Within GGA-PBEsol, O₃SiZn [Ibam] (started as C2/c) is found to have a total energy with respect to the Ibam structure of -0.010 meV per atom. S₂Si [Pa3̄] was studied in PBE+D3 (remark: doubtful: it includes the strain energy of another functional's geometry), where its total energy with respect to the Ibam structure equals 469.7 meV per atom.